Simulation summary

According to PBEsol, a neutral Va_{Ni} center in Ni₂PdS₄ (I4₁/amd, tetragonal) (28-atom host supercell) has a N(E) within ~0.4 eV of EF of 0.562 states/eV per atom.